Computed values

We ran r²SCAN on amorphous NbN with one added Sb atom (relaxed from the largest voids, mean over sites) (remark: this method missed its lab check; a learned potential made the glass; other atoms move most in some hops; the glass settled further at some sites; single hops understate the barrier to diffusion) and found that its barrier of the easiest single hop is 2.43 eV.
When the reaction SnH3* + H* → SnH2* + H2(g) (elimination from an adsorbed fragment; the group's H leaves with the other site's H) at neighbouring atoms of two dimers in one row (Ge-SnH3 and Ge-H) on Ge(001)-(2×1):H surface, apart from the reacting sites (2.56 nm² cell) is calculated with transition-state theory on rev-vdW-DF2//r2SCAN+rVV10 (remark: not checked against measurements), the log10 of the rate constant of crossing the barrier in s⁻¹ (300 °C) is 1.0, the log10 of the rate constant of crossing the barrier in s⁻¹ (400 °C) is 3.0 and the log10 of the rate constant of crossing the barrier in s⁻¹ (500 °C) is 4.6.